DFT results

Task: estimate the r2SCAN+rVV10 result for GeH<sub>4</sub> on fluorinated cubic bixbyite Y<sub>2</sub>O<sub>3</sub>(111) with F_br at 3.1 nm⁻² (coverage 0.52 per nm², intact).
Answer: minimum H-Y distance between adsorbate H and surface Y 2.69 Å and largest change in Ge-H bond length on adsorption 0.007 Å